First-principles data

At the PBEsol+SOC level, the (001) surface of NbFeGe (Pnma) (10.5 Å film) shows a net magnetic moment of 0.74 μB/atom.

According to HSE, a neutral In vacancy in Rb2TlInO4 (P2/m) (32-atom cell, from the pure elements) (remark: doubtful: it includes the strain energy of another functional's geometry) has a formation energy of 9.44 eV.

According to GGA-PBEsol, Co_Ni (site 1 of 5) in Sn3AgNi12 (P4/mmm) (doped with 4.17% cobalt) has a lattice constant a of 3.673 Å, a lattice constant c of 14.62 Å, a mean distance from the doped site to its 12 nearest neighbours of 2.571 Å and a change in volume per atom of 0.111 %.

At the PET-OMAD-S (machine-learned potential) level, Ba2PdPH (P21/m) shows a shear modulus (Hill average) of 17.90 GPa, a Young's modulus (Hill average) of 45.22 GPa, a Poisson's ratio (Hill average) of 0.263, a longitudinal speed of sound in a polycrystal of 3.173 km/s, a transverse speed of sound in a polycrystal of 1.800 km/s and an elastic Debye temperature of 204.3 K.

At the r²SCAN level, a (001)-oriented NiBaGe surface (Cmce) (thickness t = 11.6 Å) shows a work function of 3.87 eV.

According to PET-OMat-S (machine-learned potential), Ga2Al4Ti9 (Cm) has a volume of 16.4 Å³/atom.

According to GGA-PBEsol, a (110)-cut slab of CoRuY2 (~7 Å thick, outermost Co replaced by Cu) has a mean distance to the nearest neighbour of 2.808 Å, a height between the outermost atoms of 4.805 Å and a distance from a replaced site to the nearest atom of the rest of the film of 2.809 Å.

At the HSE level, Cu_i^{0} in TiMg2SiN4 (Pmn21) (simulation box of 32 atoms) shows a calculated widest gap near the Fermi level of 3.563 eV and a calculated gap between filled and empty levels of 0.000 eV.

According to r²SCAN, BiSrO3 (R3) has a calculated widest gap near the Fermi level of 2.048 eV and a calculated gap between filled and empty levels of 2.048 eV.

At the LDA level, Ag substituting for Pb (3-fold site) in Pb3O4 (P42/mbc) (1 in 12) shows a net spin moment of the cell of 1 μB and a largest spin moment on one atom of 0.354 μB.

At the GGA-PBEsol level, a (11-20)-oriented HgAsP surface (R3m) (thickness t = 7.0 Å) shows a mean distance to the nearest neighbour of 2.447 Å, a distance between the film's outermost nuclei of 5.417 Å and a shortest distance between two atoms of 2.318 Å.

According to HSE06+D3(BJ), an ultrathin sheet of Re2ZnO8 (P-3m1) (2-layer) has an electron affinity of 4.59 eV.

According to r²SCAN, BaPd2Al (R-3m) has a density of states within about 0.4 eV of the Fermi level of 0.431 states/eV per atom.

At the LDA level, a (101)-oriented BiCu2Sc2 surface (P4/mbm) (thickness t = 6.7 Å) shows a calculated band gap of 0.00 eV.

At the r²SCAN level, a (100)-oriented InPd2Th2 surface (P4/mbm) (thickness t = 11.7 Å) shows a mean distance to the nearest neighbour of 2.899 Å, a distance between the film's outermost nuclei of 10.14 Å and a shortest distance between two atoms of 2.799 Å.

According to HSE, Cu_Rh (site 2 of 2) in AgRh5La8 (I-4) (1 out of 10) has a density of states within about 0.4 eV of the Fermi level of 0.571 states/eV per atom.

According to HSE, a (010)-oriented CdSiPAs surface (Cc) (thickness t = 4.1 Å) has a mean distance to the nearest neighbour of 2.302 Å, a distance between the film's outermost nuclei of 3.327 Å and a shortest distance between two atoms of 2.161 Å.

According to PET-OMat-S (machine-learned potential), SrAuAg (Pnma) (remark: without LO-TO splitting) has a highest zone-center phonon frequency of 130 cm-1.

According to HSE, BaMoSbO6 (P312) (remark: doubtful: it includes the strain energy of another functional's geometry) has a formation energy of -2.01 eV/atom.

According to HSE, a neutral O vacancy (4-fold site) in Ca2BiSbO6 (R3) (40-atom cell, from the pure elements) (remark: doubtful: it includes the strain energy of another functional's geometry) has a formation energy of 4.11 eV.

According to GGA-PBEsol, a (10-10)-oriented InIrHf surface (P-62m) (thickness t = 22.1 Å) has a work function of 4.33 eV.

At the HSE level, V_Sb^{0} in GaIn2AsSb2 (I-4m2) (30-atom cell, μ_i = μ_i(pure element)) (remark: doubtful: it includes the strain energy of another functional's geometry) shows a formation energy of 2.80 eV.

According to MACE-MPA-0 (machine-learned potential), the (010) surface of Cd2SnO4 (C2/m) (8.2 Å film) has a surface energy of 0.86 J/m2.

At the rMS-RPBEl level, a (010)-oriented Al4InAs2Sb3 surface (Cm) (thickness t = 4.3 Å) shows an ionization energy of 5.22 eV.

According to WC, a (100)-oriented CoZrGe surface (P4/nmm) (thickness t = 5.7 Å) has a work function of 3.44 eV.

At the r²SCAN level, Ag_In in In2Au (Fm-3m) (doped with 3.12% silver) (remark: doubtful) shows a density of states within about 0.4 eV of the Fermi level of 0.350 states/eV per atom.

According to TM, Cs3IrH6 (Fm-3m) (remark: doubtful: it includes the strain energy of another functional's geometry) has a formation energy of -0.37 eV/atom.

According to MS1, SnCu2Te3 (Cm) has a density of states within about 0.4 eV of the Fermi level of 0.191 states/eV per atom.

According to LDA, the (100) surface of WPt2Ni (I4/mmm) (7.6 Å film) (remark: doubtful: it includes the strain energy of another functional's geometry) has a surface energy of 3.23 J/m2.

At the r²SCAN level, a (100)-oriented ScGeO surface (P4/nmm) (thickness t = 3.7 Å) (remark: doubtful) shows a density of states within about 0.2 eV of the Fermi level of 0.464 states/eV per atom.

According to GGA-PBEsol, the (010) surface of HfNbTi2O8 (Cmmm) (10.0 Å film) has a net magnetic moment of 0.05 μB/atom.

At the HSE level, a (010)-oriented Sn2SrRb2Se4 surface (C2/m) (thickness t = 8.4 Å) shows an ionization energy of 4.36 eV.